DFT results

[PBEsol] perovskite-phase SrTiO3 with Ce occupying 1 of the Ti sites in 4 formula units, stress-free, space group P1, pseudocubic axes a ≤ b ≤ c, single domain at 0 K and fixed strain (remark: the same calculation in r2SCAN+rVV10 missed its lab check; the cell is polar, so this may be a frozen ferroelectric's response; omits the quantum motion that keeps real SrTiO3 non-polar): mean static permittivity = 43.6, static permittivity along a = 48.8, static permittivity along b = 50.5, static permittivity along c = 31.3
[RPBE//rev-vdW-DF2] reaction Ir(MeCp)(chd)* → Ir(cyclo[C(CH2)CHCHCHCH])(chd)* + H* on Ir(111) precovered with 3.7 NH per nm², 1.61 nm² cell, chd: 1,3-cyclohexadiene (remark: the search may have missed a lower arrangement of the layer; the reactant is unbound in this method, so this means little): activation barrier from the adsorbed reactant = 1.31 eV
[PBEsol (partly with r2SCAN force constants) + T-matrix and Boltzmann transport] ZnSe, substitutional boron on the zinc site, q = +1, n_def = 1 × 10²⁰ cm⁻³, no scattering by free carriers (remark: the same calculation in r2SCAN missed its lab check on dopants that give free carriers; the defect's scattering is probably a little low): lattice thermal conductivity at 200 K = 22.1 W/(m K), lattice thermal conductivity at 400 K = 11.0 W/(m K), lattice thermal conductivity at 600 K = 7.00 W/(m K)
[HSE06 on r2SCAN geometries] a-InGaZnO4 (cooling rate 3 K/ps), Zn atom (bonded to 4 O; to 5 O without the defect; 2.55 Å from the defect) at an O vacancy holding two H (charge +2; as one H on metal and a hydroxyl; the missing O was bonded to 3 In and 1 Zn; nearest metals In at 2.1 Å, In at 2.1 Å, In at 2.6 Å, Zn at 2.7 Å and Ga at 3.2 Å) (remark: such values missed their lab check; a learned potential made the glass): quadrupole coupling C_Q of ⁶⁷Zn = 26.4 MHz
[r2SCAN+rVV10] ZrO2:(Lu,Nb) in the polar Pca2₁ phase, on 3.12% and 3.12% of cation sites respectively, 0 GPa, one Zr30LuNbO64 quasirandom supercell, spatially uniform +P to −P switching, tetragonal pathway: mean travel of the anions relative to the cations = 0.575 Å, effective charge of an anion over its travel = -1.97 e
[HSE06 ΔSCF on r2SCAN+rVV10 geometries] Si(100)-(2×1), with one OH and one H on each dimer, and every OH on the same side of the row, Si atom (in a molecule with no bond to the surface; bonded to N and 3 C) of intact adsorbed SiMe3(NMe2), coverage 0.85 per nm² (remark: not checked against measurements): core-level Si 2p3/2 binding-energy shift (relative to Si bonded to N and 3 C in gaseous SiMe3(NMe2)) = -0.41 eV
[HSE06-D3(BJ)//r2SCAN+rVV10] hydroxylated β-Ga2O3(010) surface (5.8 terminal OH nm⁻², 5.8 bridging OH nm⁻²), reaction O-H* + TiCl4 → O-TiCl3* + HCl (first ligand exchange), 1.37 nm² surface cell (remark: not checked against measurements; other bonds change too): reaction energy (from the separated reactants to the separated products) = -1.11 eV, reaction energy (from the separated reactants to the adsorbed products, before desorption) = -1.59 eV, desorption energy of the gaseous product = 0.48 eV
[r2SCAN+rVV10] H2O adsorbed on hydroxylated α-cristobalite SiO2(101) with 4.9 single Si–OH groups per nm², molecularly adsorbed at 0.61 per nm²: deformation energy of the surface = 0.24 eV, deformation energy of the adsorbate = 0.01 eV, interaction energy of the deformed adsorbate and surface = -0.99 eV, nonlocal dispersion term of the adsorption energy = -0.07 eV, zero-point energy change on adsorption = 0.10 eV, highest harmonic wavenumber of the adsorbate = 3852 cm-1
[PW6B95-D3(BJ)//ωB97X-D3(BJ) (ωB97X-V for some structures)] the gas-phase addition WOCl4 + CH3OH → W(CH3O)(OH)Cl4 (remark: not checked against measurements): activation enthalpy at 298 K (from separated reactants, singlet path) = 59.7 kJ/mol
[RPBE//r2SCAN+rVV10] bare Ru(0001), reaction PhSH → SPh* + H* (by S-H scission; PhSH = benzenethiol), 1.01 nm² cell (remark: r2SCAN+rVV10 missed its lab check on barriers; the saddle may be that of another motion): activation barrier (from the adsorbed state) = 0.05 eV, transition-state energy (relative to the separated reactants) = -0.82 eV
[r2SCAN] AlN, interstitial carbon: distance from the C atom to its nearest neighbour, N (charge +4) = 1.35 Å, distance from the C atom to its nearest neighbour, N (charge -2) = 1.54 Å
[r2SCAN+rVV10] AlN (wurtzite), Sc content 33.3% of cation sites, (0001) thin film under 0% biaxial strain, one quasirandom Al32Sc16N48 supercell: density = 3.390 g/cm³, effective polar phonon frequency (perpendicular to c) = 614 cm-1, effective polar phonon frequency (along c) = 494 cm-1
[HSE06] interstitial H near the interface of pseudomorphic Al0.25Ga0.75N on GaN(0001), 5.2 Å into the Al0.25Ga0.75N from interface 2, the N face, (000-1), of GaN against Al0.25Ga0.75N, bonded to 1 Ga + 1 N at charge +1, bonded to 3 Ga at charge -1 (remark: one site in one model): net spin moment (charge state 0) = 1 μB, intrinsic atomic orbital (IAO) charge of the H atom (charge state 0) = 0.04 e, largest Hirshfeld spin of one atom, on H (charge state 0) = 0.35 μB
[LC-ωPBE-D3(BJ)/SMD//B3LYP-D4] the aqueous cleavage of the Si-F bond of Si(OSiH3)(OH)2-F (a cluster model of fluorinated SiO2) by OH⁻, 3 further explicit waters, etchant at 1 mol/L, associative path (remark: this method missed its lab check): Gibbs energy barrier at 25 °C (largest rise from the reactants or any minimum reached first) = 50.1 kJ/mol, log10 of the Eyring rate per bond in s⁻¹ (25 °C, 1 mol/L of etchant) = 4.0
[one-shot HSE06 on r2SCAN+rVV10 orbitals and geometries] free-standing (010) slab of polar orthorhombic (Pca21) HfO2 with 8 cation layers, polar axis along c, clean surfaces (remark: not checked against measurements): surface energy (mean of both faces) = 1.93 J/m2, energy relative to the bulk monoclinic (P21/c) phase = 468.9 meV per cation, energy of the crystal that it was cut from relative to the bulk monoclinic (P21/c) phase = 71.9 meV per cation
[ωB97M-V//ωB97X-D3(BJ)] SnI + H⁻ channel of DEA to gaseous SnHI (remark: not checked against measurements): thermochemical threshold energy at 0 K = 1.70 eV
[r2SCAN+rVV10] one Bi atom on a free-standing octahedral (1T) PtS2 monolayer missing one S atom from its upper face, as adsorbed, bottom-side approach (remark: this method missed its lab check): height above the sheet's mid-plane = -2.58 Å
[HSE06] β-Si3N4, substitutional carbon on the silicon site, charge -3, spin 1/2, about C1 symmetry, nucleus: C with 2 N at 1.45 Å and 1 Si at 1.94 Å, part of the defect and with the most spin (remark: this charge is never the stable one): isotropic ¹³C hyperfine coupling a = 201 MHz, axial ¹³C hyperfine coupling b (A∥ = a + 2b) = 75.5 MHz, net spin on the atom (in its Voronoi cell) = 0.693 electrons, net s spin on the atom (in its PAW sphere) = 0.041 electrons, net p spin on the atom (in its PAW sphere) = 0.397 electrons
[HSE06] Al3Pd2La (P6/mmm), after r2SCAN structural relaxation: ballistic conductance per area (across the (0001) plane) = 0.460 ×10¹⁵ S/m², ballistic conductance per area (across the (10-10) plane) = 0.640 ×10¹⁵ S/m², ballistic conductance per area (across the (11-20) plane) = 0.654 ×10¹⁵ S/m², ballistic conductance per area (across the (10-11) plane) = 0.613 ×10¹⁵ S/m²
[HSE06 + Boltzmann transport with a constant relaxation time] Ga2Au3Rb (Pnma), r2SCAN-relaxed structure, b < c < a (remark: the same calculation in r2SCAN missed its lab check on Hall coefficients for a constant mean free path; so anisotropic that a polycrystal's value can lie far from the mean): ordinary weak-field Hall coefficient at 295 K (negative if electron-like) (field along a) = -7.88 ×10⁻¹⁰ m³/C, ordinary weak-field Hall coefficient at 295 K (negative if electron-like) (field along b) = 19.7 ×10⁻¹⁰ m³/C, ordinary weak-field Hall coefficient at 295 K (negative if electron-like) (field along c) = 6.34 ×10⁻¹⁰ m³/C, ordinary weak-field Hall coefficient at 295 K (negative if electron-like) (averaged over directions) = 6.04 ×10⁻¹⁰ m³/C
[r2SCAN ΔSCF on r2SCAN+rVV10 geometries] bare (001) surface of C54-TiSi2, C atom (bonded to 3 H and C) of intact adsorbed EtOH, surface coverage 0.64 nm⁻² (remark: not checked against measurements; the thin slab distorts; the surface is metastable, as it has a lower form): initial-state part of the C 1s shift (relative to C bonded to 3 H and C in gaseous EtOH, after adding the adsorbate-free surface's work function) = 1.07 eV
[r2SCAN-D4//ωB97X-D3(BJ)] the gas-phase dissociative ionization e⁻ + TeH(OEt) → TeH⁺ + OEt + 2 e⁻ (remark: not checked against measurements; a structure keeps a stray imaginary mode): thermochemical threshold energy at 0 K = 10.87 eV
[PBEsol + Boltzmann transport] NbS (P-6m2) (remark: the same calculation in r2SCAN missed its lab check): phonon-limited resistivity at 673 K (along a) = 48.4 μΩ cm, phonon-limited resistivity at 673 K (along c) = 27.5 μΩ cm, phonon-limited resistivity at 673 K (averaged over directions) = 38.7 μΩ cm
[r2SCAN] amorphous indium gallium zinc oxide with an atomic ratio of In:Ga:Zn = 3:2:1, O atom (bonded to 2 Ga and 2 Zn; 3.97 Å from the defect) at an O vacancy (charge +2; the missing O was bonded to 4 In; nearest metals In at 2.4 Å, In at 2.6 Å, In at 2.6 Å, In at 2.7 Å and Ga at 3.8 Å) (remark: such values missed their lab check; a learned potential made the glass): quadrupole coupling C_Q of ¹⁷O = -2.62 MHz, field-gradient asymmetry η = 0.41